First-principles data

Q: What does PBEsol give for Bi₂O₆Te (Cmce, #64) (-3% (100) biaxial strain)?
A: The volume is 12.9 Å³/atom.

Task: estimate the TM result for IrMoNi (P2₁/m, #11).
Answer: volume 13.3 Å³/atom